Calculated properties

PBEsol run on monoclinic Sn2GeW3O15 (Cm) (remark: doubtful: the cell and its end members may not have kept one structure) finished: enthalpy of mixing ΔH_mix from the Cm end members SnWO5 and GeWO5 = -6.767 meV atom⁻¹